Nb3ZnBa4O12 in Im-3m, No. 229 | DFT (r2SCAN) | plasma frequency 1.60 eV | rms Fermi velocity 2.36 ×10⁵ m/s | resistivity times mean free path 46.7 ×10⁻¹⁶ Ω m² | spin polarisation of current 95 %